## rocksalt gallium(II) telluride, point defect N_Te, 1 in 16
DFT-LDA results
remark: doubtful: it includes the strain energy of another functional's geometry
substitutional energy: 1.4 eV